Computed values

Hf3ZrS8 (#166), +3.6% strain along the [1-100] axis, no transverse cell relaxation
functional: HSE06+D3
theoretical band-gap energy: 1.9 eV

PtSeO4 (#63)
functional: optPBE-vdW
remark: doubtful: the gap is so narrow that the bands may be crossed or inverted
theoretical band-gap energy: 0.1 eV

orthorhombic BTO, applied [001]–[010] shear of +3.6%
functional: HISS+SOC
theoretical band-gap energy: 4.4 eV
observed: BaTiO3 (P4mm): band gap = 3.1 eV (undoped, approximate)

Ca2Si3O8 (#12), +1% (001) biaxial strain
functional: DFT-PBEsol
theoretical band-gap energy: 4.3 eV

C3IN (#11), at 3 GPa
functional: AM05
theoretical band-gap energy: 2.6 eV

Al3MoC4 (#166), at the lattice parameters of Ti3MoC4
functional: HSE03
theoretical band-gap energy: 0.0 eV

Sr2ZnO3 (#164), at the lattice parameters of Ca2ZnO3
functional: sX-LDA
theoretical band-gap energy: 4.5 eV

Ti2Ru7 (#69)
functional: r2SCAN+rVV10
theoretical band-gap energy: 0.0 eV

TiNb4 (#12)
functional: hybrid DFT (HSE06)
theoretical band-gap energy: 0.0 eV

LaO3 (#63)
functional: DFT-PBEsol
theoretical band-gap energy: 0.0 eV

Ag2ZnSiS4 (Pc), +0.5% uniaxial strain along [001]
functional: DFT (r2SCAN)
theoretical band-gap energy: 2.2 eV
observed: unstrained Ag2ZnSiS4 (monoclinic, Pc): band gap = 3.28 eV (direct)

C7H5Br2NO2 (P-1), +2% uniaxial strain along [010]
functional: optB88-vdW
theoretical band-gap energy: 2.7 eV

CrPd2Ag (#123), at 4 GPa
functional: DFT (r2SCAN)
theoretical band-gap energy: 0.0 eV

UPtSn (#189), +1% [1-100] uniaxial strain
functional: DFT (LDA)
theoretical band-gap energy: 0.0 eV

PtSe2O6F2 (#147), at the lattice parameters of PtS2O6F2
functional: hybrid DFT (HSE06)
theoretical band-gap energy: 0.0 eV

HgZnSe2 (Cm), -0.75% uniaxial strain along [11-20]
functional: DFT (LDA)
theoretical band-gap energy: 0.0 eV

Tl2In2SbTe3 (#44)
functional: hybrid DFT (HSE06)
theoretical band-gap energy: 0.0 eV

cinnabar (mercuric sulfide) (#154), applied [1-100]–[11-20] shear of +1.5%
functional: HSE06+D3
theoretical band-gap energy: 2.6 eV
observed: unstrained HgS (P3121): band gap = 2.0 eV (red form)

Al4ZrTi2O12 (#148), +3% [11-20] uniaxial strain
functional: vdW-DF3-opt1
theoretical band-gap energy: 3.0 eV

SnGe7Se4Te4 (#6)
functional: r2SCAN+rVV10
theoretical band-gap energy: 0.6 eV

NiAs-type barium monoxide (#194), -3% (10-10) biaxial strain
functional: DD-PBE0
theoretical band-gap energy: 4.2 eV
observed: unstrained BaO (Fm-3m): band gap = 4.2 eV (single crystal)

Hf3Pt2NiSi3 (#156)
functional: DD-RSH-CAM
theoretical band-gap energy: 1.0 eV

Ag2InAsS4 (#42)
functional: hybrid DFT (HSE06)
remark: doubtful: the cells may differ in a second way, such as a distortion that only some of them made, so their differences needn't come from the stated change
theoretical band-gap energy: 1.4 eV

Mg2SiO4 (P-3m1)
functional: hybrid DFT (HSE06)
theoretical band-gap energy: 6.7 eV
observed: Mg2SiO4 (forsterite, Pnma): optical gap = 7.5 eV (single crystal, onset of absorption, possibly excitonic, band gap may be higher, optical transmission)

Pb3Ti2SnO9 (#8)
functional: HSEsol
theoretical band-gap energy: 3.6 eV

Ti2Sn3S4Se6 (P3m1)
functional: r2SCAN+D3(BJ)
remark: doubtful: the gap is so narrow that the bands may be crossed or inverted
theoretical band-gap energy: 0.1 eV

V2MoO6 (P-31m)
functional: DFT (LDA)
theoretical band-gap energy: 0.0 eV

InBAs2 (P3m1)
functional: DFT (r2SCAN)
theoretical band-gap energy: 0.0 eV

CTe2 (carbon ditelluride) (#136), at 2 GPa
functional: B3LYP
theoretical band-gap energy: 0.9 eV

C11b niobium disilicide (#139), applied [100]–[001] shear of +6.75%
functional: r2SCAN+SOC
theoretical band-gap energy: 0.0 eV
observed: unstrained NbSi2 (phase not stated): band gap = 0 eV (metallic, no gap)

C20H16Cl4Cu4N4 (#2)
functional: HSE06+D3(BJ)
theoretical band-gap energy: 2.7 eV

K2ZrTaO6 (#225), ε_biax = +2.25% in the (001) plane, all other strains zero
functional: DFT (r2SCAN)
theoretical band-gap energy: 0.0 eV